A substitutional Pb impurity at the In site (site 1 of 2) in In₃Te₄ (space group R3̄m) (substituted fraction x = 1/12) was studied in DFT-LDA (remark: doubtful: it includes the strain energy of another functional's geometry), where its substitution energy equals 0.2 eV.